Computed values

- 8H-carborundum: G0W0@r2SCAN, with spin-orbit coupling where it matters, at 300 K p-type DOS effective mass m_d* at the G₀W₀ level 1.76 mₑ
- Ru2Ta3 [C2/m]: DFT-r2SCAN ρ 15.42 g cm⁻³, energy above the convex hull of competing phases 29 meV/atom, E_coh per atom 7.65 eV per atom, electronic density of states at the Fermi level N(E_F) 0.67 per eV per atom
- GaKO7V2 [P21/c]: r2SCAN+U volume per atom 13.8 Å3/atom
- BeGa2Hf [P4/mmm]: DFT-r2SCAN calculated E_gap 0.00 eV
- CuO8Sb2Zn2 [C2/m]: DFT-r2SCAN largest local moment 0.68 μB, magnetic polarization J 0.00 T, E(lowest non-FM order) − E(FM) -3 meV per magnetic atom
- Sn5O6 [P21/c]: HSE06+D3 heat of formation -1.42 eV per atom
- MgNiO2 [R-3m], temperature: 300, grain: 20: Boltzmann equation in r2SCAN+U mean phonon Γ/ω at 300 K (r2SCAN+U BTE) 1.08 %, κ_C/(κ_P + κ_C) at T = 300 K (r2SCAN+U phonon BTE) 1.04 %
- Ag9NO11Si2 [P1]: r2SCAN+rVV10 volume per atom 13.5 Å3/atom
- F3Ge5Li13Ni6O21 [Cm]: DFT-r2SCAN calculated E_gap 2.60 eV
- B5BeZr3 [P-62m], (30-32) facet: DFT-r2SCAN surface formation energy 3.10 J/m^2
- NbNi4TaZn2 [P4/mmm]: DFT-r2SCAN G 52 GPa, elastic modulus (E) 145 GPa
- BeHgTe2 [I-42d]: r2SCAN+rVV10 ρ 6.94 g cm⁻³, energy above the convex hull of competing phases 13 meV/atom, E_coh per atom 2.69 eV per atom
- Li2LuYFe2H12 [P-4m2]: DFT-r2SCAN heat of formation -0.40 eV per atom
- TiTa6MnFe8Sb8 [F-43m]: DFT-r2SCAN magnetic moment 0.04 μB per atom
- AuGaMg [P4/nmm], (1 1 0) facet: DFT-r2SCAN work function Φ 4.20 eV
- GaIn3LiP3STe [Imm2], temperature: 300: Boltzmann equation in PET-MAD, on a structure that the potential relaxed and DFT didn't average phonon thermal conductivity at 300 K from Boltzmann transport with an ML potential 15.52 W/m-K, κ_L along the highest-κ_L direction (BTE, MLIP, 300 K) 20.73 W/m-K, smallest principal value of the MLIP-based BTE lattice thermal conductivity tensor at 300 K 6.17 W/m-K, lattice thermal conductivity anisotropy ratio κ_max/κ_min at 300 K (BTE, machine-learned potential) 3.36, orientation-averaged phonon thermal conductivity at 300 K excluding phonon-isotope scattering (BTE with MLIP force constants) 16.09 W/m-K, mean relative phonon linewidth at 300 K (BTE, machine-learning potential) 0.54 %